crystal & theory & remark & static relative permittivity \\
\hline
La15.6Al13.4Hf9.2O61.8 glass & r²SCAN & a learned potential made the glass & 18.4 \\
Hf18.7Si11.5Al3.7O66 glass & r²SCAN & a learned potential made the glass & 10.6 \\
arsenic-selenium glass (38 at.% As and 62 at.% Se) & r²SCAN & a learned potential made the glass & 11.3 \\
Al₀.₅Hf₀.₃₆Si₀.₁₄O₁.₇₅ glass & r²SCAN & a learned potential made the glass & 12.5 \\
Y23.4Zr9.5Nb3.7O63.4 glass & r²SCAN & a learned potential made the glass & 20.5 \\
amorphous Nb17Al11Te72 oxide & r²SCAN & a learned potential made the glass & 20.0 \\
Zn14.3Sn9.4Ga9In8.2O59 glass & r²SCAN & a learned potential made the glass & 15.2 \\
Al27.5La16.1O38.3N18 glass & r²SCAN & a learned potential made the glass & 16.3 \\
germanium-silicon-selenium glass (37 at.% Ge, 24 at.% Si and 39 at.% Se) & r²SCAN & a learned potential made the glass & 14.9 \\
La20.2Hf16.5O63.3 glass & r²SCAN & a learned potential made the glass & 22.5 \\
amorphous As37Se47S16 & r²SCAN & a learned potential made the glass & 10.7 \\
aluminum silicon oxynitride glass (Al₀.₆₉Si₀.₃₁O₁.₁₈₃N₀.₃₁₅) & r²SCAN & a learned potential made the glass & 7.88 \\